Simulation summary

Ag2CsCl3 (space group Immm); HSE06; calculated band gap 3.03 eV
Hg2SiSe2S2 (space group C2); r2SCAN+rVV10; calculated band gap 1.20 eV
CsSe4 (space group P21/c); HSE06; calculated band gap 1.59 eV
rhombohedral Al4C3 (space group R-3m); r2SCAN+rVV10; calculated band gap 1.68 eV; vs experimental value: band gap = 3.0 eV (approximate value)
In2Y4O9 (space group P21/c); G0W0 with spin-orbit coupling; calculated band gap 4.29 eV
Ni2Mg2H5 (space group P4/mmm); PBEsol; calculated band gap 0.00 eV
C2H6PONSCl2 (space group P-1); r2SCAN+rVV10; calculated band gap 4.28 eV
CuC4H4O4·H2O (space group Pmn21); HSE06; calculated band gap 4.06 eV